GFN1-xTB (tight binding) predicts that B4PAs2Sb (R3m, #160) (+0.5% biaxial strain in the (11-20) plane) (remark: without LO-TO splitting) has a highest Γ-point phonon frequency of 758 cm^-1.
DFT (r2SCAN) gives Pb3S2Se (I4/mmm, #139) (remark: without LO-TO splitting) a highest Γ-point phonon frequency of 184 cm^-1.
DFT (PBEsol) gives Y2Se3 (C2/m, #12) (+3% biaxial strain in the (001) plane, other dimensions held) (remark: without LO-TO splitting) a highest Γ-point phonon frequency of 211 cm^-1.
PET-OMAD-S (machine-learned potential) gives CaMgGe (F-43m, #216) (remark: without LO-TO splitting) a highest Γ-point phonon frequency of 220 cm^-1.
DFT (r2SCAN) predicts that Ca2HfZrSbP3 (Pm) (-0.5% biaxial strain in the (001) plane) (remark: without LO-TO splitting) has a highest Γ-point phonon frequency of 317 cm^-1.
hybrid DFT (HSE06) gives CaLa2Li3 (P4/mmm, #123) (remark: without LO-TO splitting) a highest Γ-point phonon frequency of 301 cm^-1.
DFT (PBEsol) predicts that Hf2Zr4B3C (C2, #5) (remark: without LO-TO splitting) has a highest Γ-point phonon frequency of 587 cm^-1.
BEEF-vdW predicts that PdSn2 (Pnnm, #58) (remark: without LO-TO splitting) has a highest Γ-point phonon frequency of 168 cm^-1.
DFT (PBEsol) predicts that Hf2CN4 (P-3m1, #164) (remark: without LO-TO splitting) has a highest Γ-point phonon frequency of 2086 cm^-1.
hybrid DFT (HSE06) gives YZrAl4 (F-43m) (remark: without LO-TO splitting) a highest Γ-point phonon frequency of 437 cm^-1.
DFT (r2SCAN) predicts that KHI2 (I4/mcm) (remark: without LO-TO splitting) has a highest Γ-point phonon frequency of 753 cm^-1.
r2SCAN+rVV10 predicts that ordered TiS1.5Te0.5 (Pmn2_1, #31) (remark: without LO-TO splitting) has a highest Γ-point phonon frequency of 382 cm^-1.
DFT (r2SCAN) predicts that LiYS2 (R-3m, #166) (remark: without LO-TO splitting) has a highest Γ-point phonon frequency of 312 cm^-1.
hybrid DFT (HSE06) gives MgIrGa (I4mm) (+2% biaxial strain in the (001) plane, other dimensions held) (remark: without LO-TO splitting) a highest Γ-point phonon frequency of 313 cm^-1.
MACE-MPA-0 (machine-learned potential) gives SrYZn4 (Immm) (remark: without LO-TO splitting) a highest Γ-point phonon frequency of 148 cm^-1.
DFT (PBEsol) predicts that Mg2Pd2Al (Immm, #71) (remark: without LO-TO splitting) has a highest Γ-point phonon frequency of 375 cm^-1.
PET-OMAD-S (machine-learned potential) predicts that BiInTe2 (R-3m, #166) (remark: without LO-TO splitting) has a highest Γ-point phonon frequency of 108 cm^-1.
PET-MAD-S 1.6 (machine-learned potential) predicts that PbGeSi6 (R3m, #160) (remark: without LO-TO splitting) has a highest Γ-point phonon frequency of 477 cm^-1.
DFT (PBEsol) predicts that Zn2VN3 (Cmc21) (remark: without LO-TO splitting) has a highest Γ-point phonon frequency of 821 cm^-1.
DFT (r2SCAN) predicts that MgCd2Zn2S5 (Imm2, #44) (+0.5% biaxial strain in the (001) plane) (remark: without LO-TO splitting) has a highest Γ-point phonon frequency of 386 cm^-1.
hybrid DFT (HSE06) predicts that Ni2Ga2Al (P-3m1, #164) (+1% biaxial strain in the (0001) plane, other dimensions held) (remark: without LO-TO splitting) has a highest Γ-point phonon frequency of 336 cm^-1.
SevenNet-l3i5 (machine-learned potential) predicts that Rb2TeO2F4 (I4/m, #87) (remark: without LO-TO splitting) has a highest Γ-point phonon frequency of 790 cm^-1.
DFT (PBEsol) gives Ni3Si (Pm-3m) (-1% uniaxial strain along [110]) (remark: without LO-TO splitting) a highest Γ-point phonon frequency of 344 cm^-1.
DFT (LDA) gives Si3Ge2Sn (Imm2, #44) (remark: without LO-TO splitting) a highest Γ-point phonon frequency of 464 cm^-1.